ωB97M-V/C-PCM//B3LYP-D4 run on the aqueous cleavage of the Si-O bond of SiF3-OSi(OH)3 (a cluster model of SiO2) by HF, 3 further explicit waters, etchant at 1 mol/L, associative path (remark: this method missed its lab check) finished: effective activation Gibbs energy at 25 °C (maximum rise above the lowest preceding minimum, reactants included) = 34.0 kJ mol⁻¹, log10 of the Eyring rate constant per bond (s⁻¹) at 25 °C and 1 M etchant = 6.8
ωB97X-D3(BJ) run on gaseous SH(NEtMe)⁺, doublet, cation of: (ethylmethylamido)hydridosulfur finished: distance from the sulfur centre to a ligand hydrogen atom = 1.348 angstrom, S–N interatomic distance = 1.630 angstrom, angle H-S-N = 97 °
PBE0-D3(BJ)/SMD//B3LYP-D4 run on aqueous reaction of H₃PO₄ with Hf(OH)₃-NHHf(OH)₃ (a model cluster for the oxidised surface of hafnium nitride) that breaks the Hf–N bond, extra explicit H2O: 3, etchant: 1 mol/L, path: alternative to lowest found, mechanism: metal binds incoming group first (remark: this method missed its lab check; rough, as a constrained structure stands in for a saddle; the metal has fewer neighbors than in many solids, so may react far more easily than its film; the metal may hold too few waters; ωB97M-V's barriers on metals are below measured ones; forms with a further bridge, which can be much lower, were left out) finished: effective activation Gibbs energy at 25 °C (maximum rise above the lowest preceding minimum, reactants included) = 65.7 kJ mol⁻¹
transition-state theory on HSE06-D3(BJ)//r²SCAN+rVV10 (no better than guessing on published processes) run on amorphous WO3 with 4.1 OH per nm² (a model of tungsten's native oxide) versus amorphous SiO2 with 4.1 OH per nm², initial uptake of tricarbonyl(trimethylenemethane)ruthenium after the inhibitor trimethoxy(propyl)silane (100 Pa; a full layer wherever it stays), precursor at 10 Pa (remark: r2SCAN+rVV10 missed its lab check on sticking probabilities; first steps on ideal surfaces, not a film's selectivity; one patch of a glass that a learned potential made; the reference surface relaxed to a lower form; the slab has a lower form; this approach missed its lab check on selectivity; uptake on oxidised W is rough) finished: base-10 logarithm of the oxidized-W-to-SiO₂ uptake rate ratio at 150 °C = -6.4
RPBE on r²SCAN geometries run on rhodium (Rh) (Fm3̄m, cubic), substitutional Al impurity (remark: not checked against measurements) finished: heat of solution of Al from bulk aluminum = -1.85 eV
r²SCAN+rVV10 run on a rearranged form of fluorinated monoclinic ZrO2(-111), with F, after adsorbing 4.5 HF per nm², 1.33 nm² cell (remark: a rebuilt layer, which a real surface needn't reach; from a provisional projection) finished: mean H-O ICOHP for added hydrogen bonded to 1 O = -9.43 eV, average H–O ICOBI of added H atoms coordinated to 1 O = 0.76
DFT (LDA) run on Zn and Hf co-doped wurtzite Al₀.₇₅Sc₀.₂₅N (4.17% and 4.17% of cation sites, respectively), stress-free, Al₃₂Sc₁₂Hf₂Zn₂N₄₈ SQS supercell, one configuration (remark: the same calculation in r2SCAN+rVV10 missed its lab check) finished: ε∞ (E ⊥ c) = 5.38, extraordinary component of the high-frequency dielectric tensor, E ∥ c = 5.68
DD-RSH-CAM run on hafnium silicate (HfSiO₄) (I4₁/amd, tetragonal), substitutional Ge on the Hf site finished: (0/2-) thermodynamic transition level above the valence band edge = 5.00 eV, (0/2-) thermodynamic transition level below the conduction band edge = 3.86 eV